orthorhombic Hg2Pb3S3Se2 [Imm2] by PET-OMat-S (machine-learned potential) → min. optical phonon freq. at Γ (imag. as negative) -86.82 cm⁻¹
CsIn4I5 [R-3m] by WC → min. optical phonon freq. at Γ (imag. as negative) 27.74 cm⁻¹
orthorhombic Cs2AuAs [Cmcm] by GGA-PBEsol → min. optical phonon freq. at Γ (imag. as negative) 33.04 cm⁻¹
orthorhombic Sn4PbSi3 [Amm2] by GFN1-xTB (tight binding) → min. optical phonon freq. at Γ (imag. as negative) -32.52 cm⁻¹
orthorhombic Nb3Ta2W3 [Immm] by PET-MAD-S 1.6 (machine-learned potential) → min. optical phonon freq. at Γ (imag. as negative) 68.39 cm⁻¹
trigonal PtPdTe3Se [P3m1] by PET-OMAD-S (machine-learned potential) → min. optical phonon freq. at Γ (imag. as negative) 38.68 cm⁻¹
monoclinic Nb2MoSiGe5 [C2] by PET-MAD-S 1.6 (machine-learned potential) → min. optical phonon freq. at Γ (imag. as negative) 125.1 cm⁻¹
trigonal Pd2Sn3 [P-3m1] by MACE-MPA-0 (machine-learned potential) → min. optical phonon freq. at Γ (imag. as negative) 48.39 cm⁻¹
rhombohedral WSi4C5 [R3m] by GFN1-xTB (tight binding) → min. optical phonon freq. at Γ (imag. as negative) 72.92 cm⁻¹
cubic TaFe4Hg [F-43m] by GGA-PBEsol → min. optical phonon freq. at Γ (imag. as negative) 132.6 cm⁻¹
rhombohedral Sc3Ti5P8 [R-3m] by PET-OMat-S (machine-learned potential) → min. optical phonon freq. at Γ (imag. as negative) 103.4 cm⁻¹
tetragonal PSeO [I4/mmm] by MACE-MPA-0 (machine-learned potential) → min. optical phonon freq. at Γ (imag. as negative) -379.8 cm⁻¹
La6BiSbSe6 [Cm] by MACE-MPA-0 (machine-learned potential) → min. optical phonon freq. at Γ (imag. as negative) 27.90 cm⁻¹
cubic Y6In2N [Fm-3m] by r²SCAN → min. optical phonon freq. at Γ (imag. as negative) 57.22 cm⁻¹
trigonal BiGaTeO6 [P312] by GGA-PBEsol → min. optical phonon freq. at Γ (imag. as negative) 107.9 cm⁻¹, average high-frequency dielectric constant 5.174, static refractive index n(0) averaged over directions 2.275, double refraction (n_e − n_o) 0.012
tetragonal Ti2Co2Ag [P4/mbm] by PET-OMat-S (machine-learned potential) → min. optical phonon freq. at Γ (imag. as negative) 79.51 cm⁻¹
PbSi5C3Ge3 [P3m1] by PET-MAD-S 1.6 (machine-learned potential) → min. optical phonon freq. at Γ (imag. as negative) 12.02 cm⁻¹
triclinic C5H5BrNO4Re [P-1], external pressure of 3 GPa by rVV10 → min. optical phonon freq. at Γ (imag. as negative) 31.55 cm⁻¹
tetragonal FeHf2Si2 [P4/mbm] by PET-OMat-S (machine-learned potential) → min. optical phonon freq. at Γ (imag. as negative) 20.05 cm⁻¹
orthorhombic carbon dioxide [Pbcn], external pressure of 4.5 GPa by rVV10 → min. optical phonon freq. at Γ (imag. as negative) -41.40 cm⁻¹
rhombohedral Au3VS3Te [R3m] by GGA-PBEsol → min. optical phonon freq. at Γ (imag. as negative) 34.76 cm⁻¹
orthorhombic CuBiO2 [Pma2] by DFT-LDA → min. optical phonon freq. at Γ (imag. as negative) -155.2 cm⁻¹
orthorhombic CaNi2Pd2Pb6 [Amm2] by GGA-PBEsol → min. optical phonon freq. at Γ (imag. as negative) 33.30 cm⁻¹
Cu3AuPd6 [C2] by EAM (force field) → min. optical phonon freq. at Γ (imag. as negative) 62.55 cm⁻¹
rhombohedral Mg2ScNi9 [R-3m] by PET-OMat-S (machine-learned potential) → min. optical phonon freq. at Γ (imag. as negative) 96.62 cm⁻¹
monoclinic Mg2Hf2SnO8 [C2/m] by SevenNet-0 (machine-learned potential) → min. optical phonon freq. at Γ (imag. as negative) 77.37 cm⁻¹
Pt7In [Fm-3m] by HISS → min. optical phonon freq. at Γ (imag. as negative) 89.02 cm⁻¹
BaAgNaSe2 [Cmme] by GGA-PBEsol → min. optical phonon freq. at Γ (imag. as negative) -103.2 cm⁻¹
Fe3Co4Pd3 [P3m1] by MACE-MPA-0 (machine-learned potential) → min. optical phonon freq. at Γ (imag. as negative) 30.33 cm⁻¹
monoclinic Cd2SnSe3S [Cm] by PET-MAD-S 1.6 (machine-learned potential) → min. optical phonon freq. at Γ (imag. as negative) 55.55 cm⁻¹
orthorhombic Sr4Rh3P [Pmm2] by HSE → min. optical phonon freq. at Γ (imag. as negative) 26.53 cm⁻¹
tetragonal Mg2HgZn2Se5 [I-4m2] by PET-OMat-S+D3(BJ) (machine-learned potential) → min. optical phonon freq. at Γ (imag. as negative) 26.29 cm⁻¹